Within ωB97X-D3(BJ), gaseous AsCl2(hmds)⁻ (doublet, anion of: (bis(trimethylsilyl)amino)dichloroarsine) is found to have a central atom–ligand distance d(As–Cl) of 2.498 Å, an As–N interatomic distance of 1.838 Å, a θ(Cl–As–Cl) of 176 deg and a ∠Cl–As–N of 92 deg.